Computed values

Task: estimate the scalar-relativistic Hartree-Fock result for the Cu–Tc pair (neutral atoms, isolated) (pair energy minus the sum of the isolated-atom energies, lowest state found) (remark: not checked against measurements).
Answer: interaction potential at an internuclear distance of 2.2 Å 0.834 eV

Q: What does scalar-relativistic r2SCAN give for an isolated pair of neutral Tl atoms (lowest electronic state found, relative to the separate atoms) (remark: not checked against measurements)?
A: The interaction potential at an internuclear distance of 1 Å is 416.3 eV and the interaction potential at an internuclear distance of 1.1 Å is 269.0 eV.

Task: estimate the scalar-relativistic ωB97M-V result for the Cl–K pair (neutral atoms, isolated) (pair energy minus the sum of the isolated-atom energies, lowest state found) (remark: not checked against measurements).
Answer: interaction potential at an internuclear distance of 1.6 Å 8.846 eV, interaction potential at an internuclear distance of 1.8 Å 2.121 eV, interaction potential at an internuclear distance of 2 Å -1.539 eV and interaction potential at an internuclear distance of 2.2 Å -3.375 eV

Q: What does scalar-relativistic PBE0 give for the Cr–Fe pair (neutral atoms, isolated) (pair energy minus the sum of the isolated-atom energies, lowest state found) (remark: not checked against measurements)?
A: The interaction potential at an internuclear distance of 1.8 Å is 0.968 eV and the interaction potential at an internuclear distance of 2 Å is 0.022 eV.

Task: estimate the scalar-relativistic MP2 result for the Ni–Ba pair (neutral atoms, isolated) (pair energy minus the sum of the isolated-atom energies, lowest state found) (remark: not checked against measurements).
Answer: interaction potential at an internuclear distance of 1 Å 148.7 eV, interaction potential at an internuclear distance of 1.1 Å 89.80 eV, interaction potential at an internuclear distance of 1.2 Å 54.55 eV, interaction potential at an internuclear distance of 1.3 Å 32.71 eV and interaction potential at an internuclear distance of 1.4 Å 18.81 eV

Task: estimate the scalar-relativistic MP2 result for the B–Ne pair (neutral atoms, isolated) (pair energy minus the sum of the isolated-atom energies, lowest state found) (remark: not checked against measurements).
Answer: interaction potential at an internuclear distance of 0.7 Å 48.80 eV, interaction potential at an internuclear distance of 0.8 Å 28.08 eV, interaction potential at an internuclear distance of 0.9 Å 16.70 eV, interaction potential at an internuclear distance of 1 Å 10.41 eV, interaction potential at an internuclear distance of 1.1 Å 6.859 eV and interaction potential at an internuclear distance of 1.2 Å 4.793 eV

Q: What does scalar-relativistic CCSD(T) give for the Sr–Cd pair (neutral atoms, isolated) (pair energy minus the sum of the isolated-atom energies, lowest state found) (remark: not checked against measurements; less sure, as one determinant describes the pair poorly)?
A: The interaction potential at an internuclear distance of 1.6 Å is 22.77 eV.

Q: What does scalar-relativistic MP2 give for the Cr–W pair (neutral atoms, isolated) (pair energy minus the sum of the isolated-atom energies, lowest state found) (remark: not checked against measurements; lacks spin-orbit coupling, which matters here; less sure, as one determinant describes the pair poorly; far from CCSD(T), as second order isn't enough)?
A: The interaction potential at an internuclear distance of 1.2 Å is 32.56 eV, the interaction potential at an internuclear distance of 1.3 Å is 13.32 eV and the interaction potential at an internuclear distance of 1.6 Å is -11.01 eV.